Calculated properties

When the elementary step SiHCl3* → SiHCl2* + Cl* on NbSi2(10-12) (Si termination) with CH3 pre-adsorbed at 7.8 per nm² (in-plane cell area 1.53 nm²) is calculated with rev-vdW-DF2 (remark: the barrier may be too high, as the path starts above the reactants' lowest state; the surface itself rearranges; the layer rearranges into a higher form than its reference, and a lower one may exist; may include a further rebuilding of the surface; the barrier may be too low, as DFT didn't follow the whole path), the silicon-chlorine distance in the activated complex (bond being broken) is 3.05 angstrom, the abs(ν_imag) at the TS, rigid slab is 36 cm-1, the q_Bader(ads) at the TS is -0.92 e and the change in forward activation energy on including zero-point energy is -0.06 eV. When the SiH2Cl2* → SiH2Cl* + Cl* step on Si-terminated CoSi2(111) at a 1,4-diisopropyl-1,4-diazabutadiene (iPr-dad) precoverage of 0.7 nm⁻² (1.49 nm² cell, iPr-dad: 1,4-diisopropyl-1,4-diazabutadiene) is calculated with rev-vdW-DF2, the silicon-chlorine distance in the activated complex (bond being broken) is 2.30 angstrom, the abs(ν_imag) at the TS, rigid slab is 104 cm-1, the q_Bader(ads) at the TS is -0.37 e and the change in forward activation energy on including zero-point energy is -0.04 eV.